1. Ra₂Am(BO₃)₂ in C2/m, No. 12: DFT-r2SCAN O 2p orbital occupancy per atom 4.9, mean energy of the filled oxygen 2p states measured from the Fermi level -6.15 eV
2. Lu₅Y₃O₁₂ in I2₁2₁2₁, No. 24: DFT-r2SCAN Lu 5d orbital occupancy per atom 1.2, band center ε_5d − E_VBM of occupied Lu states -2.38 eV, Lu 4f orbital occupancy per atom 14, band center ε_4f − E_VBM of occupied Lu states -1.52 eV, Y 4d orbital occupancy per atom 1.2, band center ε_4d − E_VBM of occupied Y states -2.40 eV